First-principles data

Within r2SCAN+rVV10, Sn3Ge2Se10 [P-3m1] (remark: doubtful: it relaxed to a cell whose proportions differ from the given one's by over 8%) is found to have a density of states within about 0.4 eV of the Fermi level of 0.179 states/eV per atom. Within optPBE-vdW, the (110) cubic Cl6FeFr2Na surface [No. 225] (11.0 Å thick) is found to have an electron affinity of 5.97 eV. Within LDA, monoclinic BGa2Mn2Y2 [No. 12] is found to have a density of states within about 0.4 eV of the Fermi level of 0.675 states/eV per atom. orthorhombic Hf2NTi [No. 71] was studied in r2SCAN+D3(BJ)-ATM, where its volume equals 16.1 Å³ per atom. A neutral P vacancy defect (site 4 of 5) in monoclinic ordered In0.2Ga0.2Al0.6P [No. 8] (30-atom supercell) was studied in r2SCAN+rVV10, where its net spin moment of the cell equals 1 μB and its largest spin moment on one atom equals 0.098 μB. A neutral H interstitial defect in monoclinic PtS8Sn2Ti [No. 10] (24-atom cell, μi = μi(pure element)) was studied in PET-MAD-S 1.6 (machine-learned potential) (remark: doubtful: it includes the strain energy of another functional's geometry), where its defect formation energy equals 0.38 eV. A neutral Se-on-S antisite in NbMoSSe3 [Pmm2] (24-atom cell, from the pure elements) was studied in LDA (remark: doubtful: it includes the strain energy of another functional's geometry), where its defect formation energy equals 0.67 eV. The (110) surface of Sc2GaTe [Cmcm] (8.0 Å film) was studied in PBEsol, where its surface energy equals 1.37 J/m². tetragonal Mo5Nb2Ta [No. 139] was studied in r2SCAN+D3(BJ)-ATM, where its density of states within about 0.4 eV of the Fermi level equals 0.545 states/eV per atom. A neutral Ti vacancy defect (next to 4 Cu and 8 Ti) in tetragonal CuTi3 [No. 123] (32-atom supercell) was studied in r2SCAN, where its mean outward shift of the defect site's first shell of neighbours equals 0.002 Å and its largest shift of a host atom equals 0.100 Å. Within LDA, cubic AuBa2P [No. 225] is found to have a hole mass (harmonic mean over directions) of 0.195 m_e. tetragonal In2NiTe4 [No. 82] was studied in r2SCAN+rVV10, where its density of states within about 0.4 eV of the Fermi level equals 0.738 states/eV per atom. Y2PdAuAl4 [Pm] was studied in PBEsol, where its density of states within about 0.4 eV of the Fermi level equals 0.305 states/eV per atom. The (110) surface of Sr4RhAg2 [C2/m] (8.8 Å film) was studied in MACE-MPA-0 (machine-learned potential), where its surface energy equals 0.48 J/m². An Al-for-Si substitution in rhombohedral NiSiTa [No. 166] (sublattice concentration 1/8) was studied in r2SCAN-L (remark: doubtful: it includes the strain energy of another functional's geometry), where its substitution energy equals -0.04 eV. Within BEEF-vdW, the (110) monoclinic InZnZr4 surface [No. 12] (14.5 Å thick) (remark: doubtful: it includes the strain energy of another functional's geometry) is found to have a surface energy of 1.52 J/m². Within LDA, an As-for-S substitution (site 4 of 4) in trigonal CdS4Te2Zn5 [No. 156] (sublattice concentration 1/16) (remark: doubtful: it includes the strain energy of another functional's geometry) is found to have a substitution energy of 2.17 eV. AlIn3NPAs2 [Pmm2] was studied in r2SCAN, where its density equals 5.173 g/cm³, its mean distance to the nearest neighbour equals 2.308 Å, its lattice constant a equals 3.993 Å, its lattice constant b equals 8.042 Å, its lattice constant c equals 5.660 Å and its mean distance from In to its nearest neighbour equals 2.224 Å. monoclinic ordered Mg0.25Cd0.75Se0.25Te0.75 [No. 8] was studied in PBEsol (remark: doubtful: it relaxed to a cell whose proportions differ from the given one's by over 8%), where its volume equals 32.4 Å³ per atom. Within r2SCAN+D3(BJ)-ATM, a neutral Cu interstitial defect in trigonal BaIO6Tl [No. 149] (27-atom supercell) is found to have a net spin moment of the cell of 1 μB and a largest spin moment on one atom of 0.639 μB. Within PBEsol+DMFT, a S-for-Te substitution (next to 2 Mo and 1 W) in monoclinic ordered W0.25Mo0.75Se1.5Te0.5 [No. 6] (sublattice concentration 1/4) is found to have a largest lasting moment of a d shell in the paramagnet of 0.045 μB and a largest instantaneous moment of a d shell of 1.762 μB. Within r2SCAN+D3(BJ), a neutral O interstitial in Sr2Zn3Ga4Ge [P-4m2] (30-atom cell) is found to have a density of states within about 0.4 eV of the Fermi level of 0.282 states/eV per atom. Within PBEsol, a film with its surfaces parallel to the (100) planes of CuMg4Zn (≈13 Å thick, Mg → Cd substitution at the outermost Mg sites) is found to have a density of states within about 0.2 eV of the Fermi level of 0.373 states/eV per atom. rhombohedral Bi2Cs3CuRb2 [No. 166] was studied in PBEsol, where its elastic Debye temperature equals 103.4 K.